DFT results

- Au5Sb [R32], phosphorus substituting for antimony, 1 in 4: TPSS (remark: doubtful: it includes the strain energy of another functional's geometry) ΔE_sub 0.95 eV
- ZnHg2Cd2Te5 [Cm]: LDA calculated ε(lowest unoccupied) − ε(highest occupied) 0.000 eV
- NiPtSi2(0 1 0) slab [Pmc21], 11.6 Å film: GGA-PBEsol mean nearest-neighbour distance 2.312 angstrom, separation of the film's two opposite outermost atomic planes 10.25 angstrom, shortest nearest-neighbor distance 2.261 angstrom
- ordered Ba0.5Sr0.5O(1 1 0) slab [P4/mmm], 8.2 Å film: GGA-PBE conduction band minimum below the vacuum level 1.20 eV
- Al2In3P3As2(0 1 0) slab [Cm], 8.2 Å film: HSE06@PBE E_vac − E_VBM 5.68 eV
- CoNiGeSi [P21], (100) surface, 9.0 Å film: GGA-PBE WF 4.37 eV
- Ge2Sb4SeSTe6, ultrathin sheet: LDA (remark: doubtful: it includes the strain energy of another functional's geometry) mixing energy relative to isostructural GeSb2SeTe3 and GeSb2STe3 sheets 1.296 meV atom⁻¹
- Bi3AgNa2S6 [P-1], neutral silver on the sodium site, 24-atom cell: GGA-PBE mean radial displacement of the defect's first coordination shell (positive outward) -0.058 angstrom, displacement d_max of the most displaced host atom 0.094 angstrom
- PbS(10-10) slab [P63mc], 3.6 Å film: LDA E_vac − E_VBM 4.64 eV [experiment: PbS (Fm-3m): ionisation energy = 5 eV (photoemission threshold)]
- ordered Zr0.5Ti0.5Si2 [P2/c], neutral oxygen in an interstitial position, 36-atom cell, from the pure elements: SevenNet-l3i5 (machine-learned potential) defect formation energy -0.74 eV
- MgZnO2 [Pm], neutral Zn vacancy (site 2 of 3), 24-atom cell: GGA-PBEsol cell spin magnetic moment 2 μB, max. atomic spin moment ms 0.369 μB
- TiMoS2Se2 [P3m1], Cl substituting for S (next to 3 Mo), 1 in 8: rVV10 (remark: doubtful) DOS within ~0.4 eV of EF 0.285 states/eV per atom